DFT results

Q: What does PET-OMat-S (machine-learned potential) give for tetragonal MgLa2N2 in I4/mmm?
A: The mean atomic volume is 19.6 Å³ per atom.

Q: What does SOGGA give for tetragonal YMo2Si2C in P4/mmm?
A: The mean density of states in a window of roughly ±0.4 eV centred on E_F is 0.549 states/eV per atom.

Task: estimate the LDA result for the (110) facet of tetragonal Sc2IrAl in P4/mmm (11.6 Å thick film) (remark: doubtful: it includes the strain energy of another functional's geometry).
Answer: surface formation energy 1.64 J/m²

Q: What does GGA-PBEsol give for a neutral Ti(Ni) center in hexagonal TiNi2Al in P63/mmc (32-atom supercell, elemental reference states)?
A: The defect formation energy is 2.06 eV.

Q: What does r²SCAN-L give for an Ir(Zr) center in cubic BZO (1/8 substitution) (remark: doubtful: it includes the strain energy of another functional's geometry)?
A: The ΔE_sub is 8.70 eV.

Task: estimate the HSE result for a neutral Ag(Cu) center in tetragonal Ag4Cu in I4/mmm (copper-rich, 25 atoms/cell) (remark: doubtful: it includes the strain energy of another functional's geometry).
Answer: defect formation energy 0.06 eV

Task: estimate the rev-vdW-DF2 result for a Bi(Ge) center (site 2 of 3) in monoclinic BaSrGe3 in C2/c (1/18 substitution) (remark: doubtful: it includes the strain energy of another functional's geometry).
Answer: ΔE_sub 0.07 eV

Task: estimate the r²SCAN result for a Zn(Al) center (site 2 of 4) in tetragonal TiCo2Ni3Al4 in P4mm (25% Zn substitution).
Answer: mean density of states in a window of roughly ±0.4 eV centred on E_F 0.574 states/eV per atom

Task: estimate the PET-OMat-S+D3(BJ) (machine-learned potential) result for monoclinic MgAl2SeS3 in Cm.
Answer: polycrystalline shear modulus in the Voigt-Reuss-Hill approximation 21.42 GPa, Hill-averaged Young's modulus 55.56 GPa, highest phonon frequency at q = 0 for the cell used in the calculation 475.2 cm⁻¹, mixing energy relative to MgAl2Se4 and MgAl2S4 in the I-42m structure 3.704 meV per atom, ν_VRH 0.297 and longitudinal wave speed c_L in a polycrystal 5.202 km/s

Task: estimate the DD-r²SCANH result for S substituting for Cl (site 2 of 2) in Na2CaPbCl6 in R3 (1 in 18).
Answer: calculated E_gap (HOMO-LUMO) 3.858 eV, net spin magnetic moment per cell 1 Bohr magnetons and maximum spin magnetic moment on a single atom 0.538 Bohr magnetons

Q: What does rev-vdW-DF2 give for a neutral Se-on-S antisite (site 2 of 6) in Mo3VS6Se2 in Pm (24-atom cell, from the pure elements) (remark: doubtful: it includes the strain energy of another functional's geometry)?
A: The defect formation energy is 0.58 eV.

Q: What does HSE give for a neutral Ru(Al) center (site 2 of 2) in rhombohedral Ba2RuAlO6 in R-3m (40-atom simulation cell) (remark: not the ground state; doubtful)?
A: The calculated widest gap in the density of states around E_F is 0.922 eV.